Task: estimate the GGA-PBE result for a (010) film of CoB (about 11 Å thick, with Al for the outermost B).
Answer: density of states within about 0.2 eV of the Fermi level 0.670 states/eV per atom, spin polarisation near the Fermi level -16.25 % and largest spin moment on one atom 0.567 μB

Task: estimate the PBE+D3 result for the (110) surface of LiAg2Cd in Fm-3m (11.7 Å film) (remark: doubtful).
Answer: density of states within about 0.2 eV of the Fermi level 0.339 states/eV per atom